First-principles data

zinc blende boron monophosphide (F-43m), cobalt interstitial, charge state +1, 2 unpaired electrons / r2SCAN / d(Co–B) for the 4 closest B atoms: 2.05 Å / longitudinal force constant Φ_L(Co–B) for the 4 B atoms nearest to Co: 5.7 eV/Å² / d(Co–P) for the 6 closest P atoms: 2.35 Å / longitudinal force constant Φ_L(Co–P) for the 6 P atoms nearest to Co: 4.6 eV/Å²